decomposition of surface-bound CH2OH to surface-bound HCHO and hydrogen adatom on Ru(0001) by harmonic transition-state theory on r2SCAN+rVV10//rev-vdW-DF2 (remark: the same calculation in rev-vdW-DF2 missed its lab check on barriers) → log10 of the forward rate constant in s⁻¹ at 200 °C 6.9, log10 of the forward rate constant in s⁻¹ at 300 °C 8.0, log10 of the forward rate constant in s⁻¹ at 400 °C 8.8, log10 of the site-normalized backward rate constant in s⁻¹ at unit coverages, 300 °C 3.1
decomposition of surface-bound SiH3Br to surface-bound SiH2Br and hydrogen adatom on Mo(111) by harmonic transition-state theory on r2SCAN+rVV10//rev-vdW-DF2 (remark: the same calculation in rev-vdW-DF2 missed its lab check on barriers; it probably has a faster way to split) → log10 of the forward rate constant in s⁻¹ at 200 °C 12.7, log10 of the forward rate constant in s⁻¹ at 300 °C 12.8, log10 of the forward rate constant in s⁻¹ at 400 °C 12.8, log10 of the site-normalized backward rate constant in s⁻¹ at unit coverages, 300 °C 6.0, reactive sticking coefficient at 300 °C (log10) 0.0
the reaction CH3CHCHC* → CH2CHCHC* + H* on Ir(211) by harmonic transition-state theory on rev-vdW-DF2 (remark: this method missed its lab check on barriers) → log10 of the forward rate constant in s⁻¹ at 200 °C 7.7, log10 of the forward rate constant in s⁻¹ at 300 °C 8.5, log10 of the forward rate constant in s⁻¹ at 400 °C 9.1, log10 of the site-normalized backward rate constant in s⁻¹ at unit coverages, 300 °C 2.5
decomposition of surface-bound CHCHCHCHCHCH to surface-bound CHCHCHCHCHC and hydrogen adatom on Rh(111) by harmonic transition-state theory on r2SCAN+rVV10//rev-vdW-DF2 (remark: the same calculation in rev-vdW-DF2 missed its lab check on barriers; the slab's lower magnetic state isn't used) → log10 of the forward rate constant in s⁻¹ at 200 °C 11.0, log10 of the forward rate constant in s⁻¹ at 300 °C 11.4, log10 of the forward rate constant in s⁻¹ at 400 °C 11.7, log10 of the site-normalized backward rate constant in s⁻¹ at unit coverages, 300 °C 7.6
decomposition of surface-bound SiH2(CH3)2 to surface-bound SiH(CH3)2 and hydrogen adatom on Cu(111) by harmonic transition-state theory on r2SCAN+rVV10//rev-vdW-DF2 (remark: the same calculation in rev-vdW-DF2 missed its lab check on barriers) → log10 of the forward rate constant in s⁻¹ at 200 °C 12.8, log10 of the forward rate constant in s⁻¹ at 300 °C 12.8, log10 of the forward rate constant in s⁻¹ at 400 °C 12.8, log10 of the site-normalized backward rate constant in s⁻¹ at unit coverages, 300 °C 9.7, reactive sticking coefficient at 300 °C (log10) 0.0